At the DFT (PBEsol) level, NpAl₂ (#227) shows a DOS near E_F (about ±0.4 eV) of 1.913 states/eV per atom, a near-E_F spin polarization of 68.00 % and a highest spin magnetic moment among all atomic sites of 3.827 μ_B. Experiment gives it an ordered moment of 1.5 μB (cubic Laves phase (MgCu2 type), for Np, neutron diffraction or Mössbauer).

At the HISS level, a (110)-cut slab of TaRh₂Al (approximately 10 Å thick) shows a work function φ of 4.69 eV.

According to hybrid DFT (HSE06), CdHg3SeS3 (R3m) has a calculated VBM–CBM gap of 0.66 eV.

At the DFT (r2SCAN) level, a neutral Se monovacancy (V_{Se}) (site 1 of 5) in Pb₇SSe₅Te (#8) (supercell size: 42 atoms) shows a mean radial displacement of the defect's first coordination shell (positive outward) of -0.114 Å and a largest displacement magnitude among host-lattice atoms of 0.268 Å.

At the SCAN+rVV10 level, As incorporated on the Cu sublattice (As_{Cu}) in wurtzite-stannite Cu₂CdSiS₄ (1 out of 8) (remark: doubtful: it includes the strain energy of another functional's geometry) shows an energy of substitution of 2.76 eV.

At the hybrid DFT (HSE06) level, Al incorporated on the Sn sublattice (Al_{Sn}) (site 3 of 3) in Bi₂Sn₃As₆ (#8) (1 out of 9) (remark: doubtful: it includes the strain energy of another functional's geometry) shows an energy of substitution of -0.09 eV.

At the DFT (r2SCAN) level, a CoPd(11-20) slab (#187) (slab thickness = 6.6 Å) shows a ⟨d_NN⟩ of 2.447 Å, a film thickness measured between the outermost atomic centers of 5.474 Å and a closest atom–atom distance of 2.317 Å.

At the hybrid DFT (HSE06) level, Hf₂Ta₃Si₄ (#14) (remark: doubtful: it includes the strain energy of another functional's geometry) shows a ΔH_f of -0.86 eV per atom.

According to DFT (PBEsol), CaB2C2 (I4/mcm) has a harmonic mean of the directional hole effective masses of 0.511 m0, a G_H of 100.8 GPa, an E_VRH of 244.3 GPa, a c11 of 443.8 GPa, a c12 of 230.2 GPa and a c13 of 20.38 GPa.

At the DFT (PBEsol) level, a neutral Cu-on-Lu antisite (Cu_{Lu}) in LuCuO₂ (#194) (supercell size: 32 atoms) shows a M_tot per cell of 2 μ_B and a highest spin magnetic moment among all atomic sites of 0.708 μ_B.

According to DFT (PBEsol), a Pd₂Cu₂InSn(100) slab (#107) (slab thickness = 7.5 Å) has a work function φ of 4.60 eV.

According to GW (G0W0 from r2SCAN), a B4 MgS(11-20) slab (slab thickness = 10.1 Å) has a calculated VBM–CBM gap of 5.80 eV.